monoclinic O7 Ti2 W1 (space group P2$_{1}$/m) was studied in r2SCAN+rVV10, where its bulk modulus equals 107 GPa.

trigonal In2 S1 (space group P$\bar{3}$m1) was studied in r2SCAN+rVV10, where its formation energy equals -0.39 eV/atom.